DFT results

compound  symmetry  method  result  experiment
Hg3MnO2F6  #164  r2SCAN+U+rVV10 shifted to the HSE06 gap  refractive index at long wavelengths 1.85; electronic permittivity 3.41; refractive index at 589 nm 1.90; birefringence at long wavelengths 0.154; birefringence at 589 nm 0.169; Abbe number 22  -
Na3BaSr2Sb3  #38  r2SCAN+rVV10 shifted to the HSE06 gap  refractive index at long wavelengths 2.86; electronic permittivity 8.16; refractive index at 589 nm 3.67; birefringence at long wavelengths 0.003; birefringence at 589 nm 0.204; onset of direct absorption at 1 per μm 1.68 eV  -
Sr2LaNbN4  Pmn21  r2SCAN shifted to the HSE06 gap  refractive index at long wavelengths 2.35; electronic permittivity 5.54; refractive index at 589 nm 2.49; birefringence at long wavelengths 0.064; birefringence at 589 nm 0.096; onset of direct absorption at 1 per μm 3.13 eV  -
Na2NiInF7  Pnma  r2SCAN+U shifted to the HSE06 gap  refractive index at long wavelengths 1.46; electronic permittivity 2.12; refractive index at 589 nm 1.47; birefringence at long wavelengths 0.002; birefringence at 589 nm 0.002; Abbe number 69  -
LiSrTeBr  #166  r2SCAN+rVV10 shifted to the HSE06 gap  refractive index at long wavelengths 2.06; electronic permittivity 4.24; refractive index at 589 nm 2.15; birefringence at long wavelengths 0.018; birefringence at 589 nm 0.024; Abbe number 16  -
CsTl2Sb2Cl9  #164  r2SCAN+rVV10 shifted to the HSE06 gap  refractive index at long wavelengths 2.13; electronic permittivity 4.54; refractive index at 589 nm 2.28; birefringence at long wavelengths 0.024; birefringence at 589 nm 0.011; Abbe number 7.8  -
CrPSe4  P-1  r2SCAN+rVV10 shifted to the HSE06 gap  refractive index at long wavelengths 2.78; electronic permittivity 7.73; refractive index at 589 nm 3.34; birefringence at long wavelengths 0.653; birefringence at 589 nm 1.150; onset of direct absorption at 1 per μm 1.76 eV  -
arsenopyrite-type FeAsSe  -  r2SCAN shifted to the HSE06 gap  refractive index at long wavelengths 4.37; electronic permittivity 19.1; refractive index at 589 nm 4.91; birefringence at long wavelengths 0.015; birefringence at 589 nm 0.505; onset of direct absorption at 1 per μm 1.32 eV  -
Cs3La2BiSe6  #12  r2SCAN+rVV10 shifted to the HSE06 gap  refractive index at long wavelengths 2.43; electronic permittivity 5.88; refractive index at 589 nm 2.62; birefringence at long wavelengths 0.129; birefringence at 589 nm 0.186; Abbe number 8.9  -
BaDyFe4O7  #1  r2SCAN+U shifted to the HSE06 gap  refractive index at long wavelengths 2.07; electronic permittivity 4.29; refractive index at 589 nm 2.27; birefringence at long wavelengths 0.087; birefringence at 589 nm 0.366; onset of direct absorption at 1 per μm 2.23 eV  -
ZrIrCuSn  #216  r2SCAN shifted to the HSE06 gap  refractive index at long wavelengths 4.64; electronic permittivity 21.5; refractive index at 589 nm 6.22; onset of direct absorption at 1 per μm 1.52 eV; calculated onset above band gap 0.82 eV; onset of direct absorption at 10 per μm 1.73 eV  -
K4CdPu3O12  #229  r2SCAN shifted to the HSE06 gap  refractive index at long wavelengths 2.31; electronic permittivity 5.36; refractive index at 589 nm 2.93; onset of direct absorption at 1 per μm 2.22 eV; calculated onset above band gap 0.14 eV; onset of direct absorption at 10 per μm 2.24 eV  -
Fr2LiGdCl6  Fm-3m  r2SCAN+rVV10 shifted to the HSE06 gap  refractive index at long wavelengths 1.70; electronic permittivity 2.90; refractive index at 589 nm 1.72; Abbe number 55; onset of direct absorption at 1 per μm 6.22 eV; calculated onset above band gap 0.07 eV  -
Na3PuS4  #13  r2SCAN shifted to the HSE06 gap  refractive index at long wavelengths 2.69; electronic permittivity 7.24; refractive index at 589 nm 2.66; birefringence at long wavelengths 0.412; birefringence at 589 nm 0.401; onset of direct absorption at 1 per μm 0.98 eV  -
NaSr2InCl6  #146  r2SCAN+rVV10 shifted to the HSE06 gap  refractive index at long wavelengths 1.73; electronic permittivity 2.99; refractive index at 589 nm 1.77; birefringence at long wavelengths 0.015; birefringence at 589 nm 0.013; Abbe number 25  -
K3Na2SnBi3  Ibca  r2SCAN+rVV10 shifted to the HSE06 gap  refractive index at long wavelengths 3.42; electronic permittivity 11.7; refractive index at 589 nm 3.17; birefringence at long wavelengths 0.493; birefringence at 589 nm 0.955; onset of direct absorption at 1 per μm 0.53 eV  -
NaCuZrSeS2  Cmcm  r2SCAN shifted to the HSE06 gap  refractive index at long wavelengths 2.84; electronic permittivity 8.05; refractive index at 589 nm 3.33; birefringence at long wavelengths 0.519; birefringence at 589 nm 1.201; onset of direct absorption at 1 per μm 1.11 eV  -
Bi4O5Br2  #4  r2SCAN shifted to the HSE06 gap  refractive index at long wavelengths 2.27; electronic permittivity 5.15; refractive index at 589 nm 2.36; birefringence at long wavelengths 0.064; birefringence at 589 nm 0.074; Abbe number 19  -
Zn2MnSbO6  #11  r2SCAN+U shifted to the HSE06 gap  refractive index at long wavelengths 2.12; electronic permittivity 4.49; refractive index at 589 nm 2.20; birefringence at long wavelengths 0.152; birefringence at 589 nm 0.191; onset of direct absorption at 1 per μm 2.93 eV  -
Rb2PbCd2Se4  #12  r2SCAN shifted to the HSE06 gap + SOC  refractive index at long wavelengths 2.50; electronic permittivity 6.24; refractive index at 589 nm 2.81; birefringence at long wavelengths 0.066; birefringence at 589 nm 0.151; onset of direct absorption at 1 per μm 2.30 eV  -
BaBiBSe4  #11  r2SCAN shifted to the HSE06 gap + SOC  refractive index at long wavelengths 3.09; electronic permittivity 9.52; refractive index at 589 nm 3.98; birefringence at long wavelengths 0.090; birefringence at 589 nm 0.381; onset of direct absorption at 1 per μm 1.73 eV  -
Ca2H3B5O11  #5  r2SCAN shifted to the HSE06 gap  refractive index at long wavelengths 1.62; electronic permittivity 2.62; refractive index at 589 nm 1.63; birefringence at long wavelengths 0.047; birefringence at 589 nm 0.049; Abbe number 83  Ca2H3B5O11 (tyretskite, P-1): refractive index = 1.637 (at 589 nm, least principal value)
CoC34O4  #166  r2SCAN+rVV10 shifted to the HSE06 gap  refractive index at long wavelengths 2.38; electronic permittivity 5.67; refractive index at 589 nm 2.74; birefringence at long wavelengths 0.027; birefringence at 589 nm 0.044; onset of direct absorption at 1 per μm 1.92 eV  -
Cs2KMoBr6  #225  r2SCAN+U+rVV10 shifted to the HSE06 gap  refractive index at long wavelengths 1.83; electronic permittivity 3.34; refractive index at 589 nm 1.88; Abbe number 22; onset of direct absorption at 1 per μm 4.24 eV; calculated onset above band gap 0.78 eV  -